Within HSE, the nitrogen interstitial (Nᵢ) in m-hafnia (spin state with total moment 1 μB for defect charge +2 and 0 μB for defect charge +1) is found to have a transition level above valence band (+2/+1) of 2.01 eV and a transition level below conduction band (+2/+1) of 3.71 eV.